Formula, Case, Functional, Remark, "O 1s core ionization energy (relative to the vacuum level of the surface with no adsorbate, calibrated using one experimental peak) [eV]", O 1s core-level shift with respect to the substrate line [eV]
"HfO2(-111) (monoclinic, clean surface)", "O atom (bonded to H and C, and to Hf of the surface) of intact adsorbed HCOOH, areal coverage of 0.76 per square nanometer", HSE06 ΔSCF on r²SCAN+rVV10 geometries, "its lab check passed, but had no case like this; at best metastable, as a reacted form is lower", 538.26, 2.78
OH-terminated m-ZrO2(-111) (4.5 bridging OH nm⁻²), "surface O atom (bonded to Zr, and to Zr of the adsorbate; accepting an H bond from O; 0.4 Å above the adsorbate-free surface's top heavy atom) beside the adsorbed product of the step O-Zr(NMe2)3* + H2O → O-Zr(NMe2)2(OH)* + HNMe2 (earlier: Zr(NMe2)4 binds at O-H and loses NMe2 as HNMe2), areal coverage of 0.75 per square nanometer", PBEsol ΔSCF on r²SCAN+rVV10 geometries, "its lab check passed, but had no case like this; the product may have lower forms", 534.73, -0.10
amorphous Al2O3 with 7.2 OH per nm², "surface O atom (bonded to 2 Al, and to C of the adsorbate; 1.9 Å below the adsorbate-free surface's top heavy atom) beside intact adsorbed CF2, coverage 0.90 per nm²", PBEsol ΔSCF on r²SCAN+rVV10 geometries, "its lab check passed, but had no case like this; one small patch, and a learned potential made the glass; the surface is metastable, as it has a lower form; at best metastable, as a reacted form is lower; a bond of the surface opens", 537.35, 1.31
α-cristobalite SiO2(101) surface with 4.9 single silanol groups per nm², "O atom (bonded to C and Hf; one of 4 alike) of intact adsorbed Hf(OEt)4, areal coverage of 0.61 per square nanometer", PBEsol ΔSCF on r²SCAN+rVV10 geometries, "its lab check passed, but had no case like this; at best metastable, as a reacted form is lower", 536.68, -1.26